Computed values

With PET-MAD-S 1.6+D3(BJ) (machine-learned potential), we obtain for TiSnSe₄ (P3m1) an average volume per atom of 24.3 Å³/atom.
Calculations on NbWTi2O8 (Cm) with PET-MAD-S 1.6 (machine-learned potential) yield a VRH shear modulus G of 62.08 GPa, a modulus of elasticity (Hill average) of 166.2 GPa, a ν (Hill average) of 0.338, a longitudinal acoustic velocity (polycrystalline average) of 6.759 km s⁻¹, a transverse elastic wave velocity in the polycrystal of 3.341 km s⁻¹ and a ΘD (elastic) of 481.7 K.
Calculations on Zn3S2Se (Imm2) (-3% biaxial strain in the (010) plane) with GGA-PBEsol yield a longest Zn–X distance (X = first-shell neighbor) of 2.423 Å and a strain along the (010) plane normal of 2.527 %.
Calculations on Pb₂HfTiSe₆ (Pmm2) with PBE+U yield a me* of 0.86 m0.
Calculations on NbWGe₂Si₂ (Cm) (biaxial ε∥ = +1%, (001) plane) with GGA-PBEsol yield a calculated band gap Eg of 0.00 eV.
Calculations on MgZn7O8 (C2/m) (+1% biaxial strain in the (001) plane) with GGA-PBEsol yield a unit-cell edge length a of 10.10 Å, a lattice parameter b of 3.049 Å, a unit-cell edge length c of 10.36 Å, a mass density of 6.455 g/cm3, an average nearest-neighbor distance of 2.110 Å and a distance from magnesium to the closest atom in its first coordination shell of 2.104 Å.
With LDA (VWN), we obtain for Tl₂SnCl₆ (Fm3̄m) (pressurized to 1 GPa) a me* of 0.36 m0.
Calculations on InGa₂PAs₂ (P3m1) with r²SCAN yield a ΘD (elastic) of 327.0 K.
With GGA-PBEsol, we obtain for KLiNb₂O₆ (R32) (pressurized to 16 GPa) a unit-cell edge length a of 5.281 Å, a unit-cell edge length c of 13.42 Å, a mass density of 5.039 g/cm3, an average nearest-neighbor distance of 1.998 Å, a distance from niobium to the closest atom in its first coordination shell of 1.927 Å and a longest Nb–X distance (X = first-shell neighbor) of 1.969 Å.
With MACE-MPA-0 (machine-learned potential), we obtain for WNbSb₂ (P6̄m2) (remark: doubtful: it relaxed to a cell whose proportions differ from the given one's by over 8%) a lowest optical-branch frequency at the BZ center (negative for an imaginary mode) of 116.3 cm⁻¹.
Calculations on Ta2TiVC4 (Pmmm) (+1.6% biaxial strain in the (010) plane, other dimensions held) with GGA-PBE yield a calculated band gap Eg of 0.00 eV.
Calculations on HfSi₇C₈ (P3m1) with LDA yield a calculated minimum direct band gap of 1.216 eV.
With HSE06@PBE, we obtain for Li2Al2SiGe3O12 (P1) (-1.6% uniaxial strain along [100]) a calculated band gap Eg of 5.50 eV.
With GGA-PBEsol, we obtain for GaAl2As3 (P3m1) (remark: without LO-TO splitting) a top zone-centre optical mode of 369 cm⁻¹.
Calculations on HfZrO4 (P-4m2) with GGA-PBE yield an average high-frequency dielectric constant of 5.237 and a lowest optical-branch frequency at the BZ center (negative for an imaginary mode) of 66.92 cm⁻¹.
Calculations on Ti3ZrN2 (Amm2) (at 15 GPa) with LDA yield an average volume per atom of 11.9 Å³/atom.